First-principles data

When MgGeN2O8 (C2/m, monoclinic) is calculated with WC, the mean electron mass is 0.48 electron masses. When ScNb2Al (P4/mmm) is calculated with HISS, the lowest optical phonon at the zone centre (negative if imaginary) is 175.2 cm⁻¹. We ran PET-MAD-S 1.6 (machine-learned potential) on Li2SrCaBi2 (P-3m1, trigonal) (remark: without LO-TO splitting) and found that its top optical phonon is 354 cm⁻¹. When RbHgF (P4/nmm, tetragonal) is calculated with DFT (PBEsol), the mean electron mass is 0.17 electron masses. When Hf2S (P63/mmc) (+1.5% biaxial strain in the (0001) plane) is calculated with DFT (PBEsol), the density of states within about 0.2 eV of the Fermi level is 0.385 states/eV per atom, the energy relative to the unstrained cell is 5.697 meV/atom and the mean in-plane stress, positive in tension is 3.359 GPa. As measured, Ti0.5Si0.5O2 (alloy) has a static permittivity of 23 (sol-gel film calcined at 600 C, 0.5 kHz to 13 MHz, approximate). We ran DFT (PBEsol) on titanium orthosilicate (F-43m, cubic) and found that its static permittivity is 5. We ran SevenNet-l3i5 (machine-learned potential) on ScAgZn2 (Fm-3m, cubic) and found that its lowest optical phonon at the zone centre (negative if imaginary) is 111.7 cm⁻¹. When LaY3Ag4Te8 (P1, triclinic) is calculated with DFT (PBEsol), the energy of formation is -0.9 eV per atom. When PtGaF6 (C2/m) is calculated with r2SCAN+rVV10 (remark: doubtful: the average over energy may be far from the value at the Fermi level itself, and can even change the other way), the density of states within about 0.2 eV of the Fermi level is 0.683 states/eV per atom. When CsK4Cl5 (Immm, orthorhombic) is calculated with DFT (PBEsol), the energy of formation is -2.0 eV per atom. We ran DFT (PBEsol) on niobium dioxide (C2/m, monoclinic) and found that its lowest optical phonon at the zone centre (negative if imaginary) is 88.73 cm⁻¹. When Cs2NaInBr4 (P2/m, monoclinic) is calculated with AM05, the hole mass (harmonic mean over directions) is 1.093 m_e. We ran HSE06 hybrid DFT on Co2MnNiB2 (Fmm2, orthorhombic) and found that its energy of formation is -0.3 eV per atom. We ran r2SCAN meta-GGA on ScHf3Zr (Cm, monoclinic) and found that its density is 9.762 g/cm³, its mean distance to the nearest neighbour is 3.150 Å, its lattice constant a is 10.06 Å, its lattice constant b is 4.485 Å, its lattice constant c is 7.125 Å and its β of the conventional cell is 134.7 °. When CsKOsO4 (I-4, tetragonal) is calculated with DFT (PBEsol), the static permittivity is 5. We ran vdW-DF3-opt2 on gold monoselenide (C2/m, monoclinic) and found that its density of states within about 0.4 eV of the Fermi level is 0.169 states/eV per atom.